Simulation summary

W2CoIr3 (R-3m, No. 166) (on the lattice of Nb2CoIr3) was studied in PBEsol+SOC, where its magnetization M equals 0.2 μB per atom. Pt9MgAl2 (P-3m1) was studied in r2SCAN meta-GGA, where its elastic tensor component C33 equals 387.6 GPa, its elastic tensor component C44 equals 81.18 GPa, its polycrystalline Poisson's ratio ν (Hill average) equals 0.326, its speed of sound (longitudinal, polycrystalline) equals 4.556 km s⁻¹, its v_t (polycrystal) equals 2.316 km s⁻¹ and its Debye temperature Θ_D from the average sound velocity equals 314.3 K.